First-principles data

Calculations on diffusion of the pair of substitutional W and a vacancy on Ta sites along the (11-21) twin boundary in WC-type TaN with DFT-r2SCAN (remark: not checked against measurements; not relaxed in its magnetic state) yield an excess migration barrier over bulk for the easiest direction of -1.71 eV and a migration barrier in the easiest direction minus the bulk's, plus the segregation energy of -2.81 eV.
Calculations on diffusion of the Si self-interstitial along the Σ5 (310)[001] symmetric tilt grain boundary in fluorite CoSi2 with DFT-r2SCAN (remark: not checked against measurements; the defect's lowest form includes an antisite, and might come apart; a path might leave an antisite behind; may depend on the cell's width) yield an excess migration barrier over bulk for the easiest direction of -1.64 eV and a migration barrier in the easiest direction minus the bulk's, plus the segregation energy of -2.83 eV.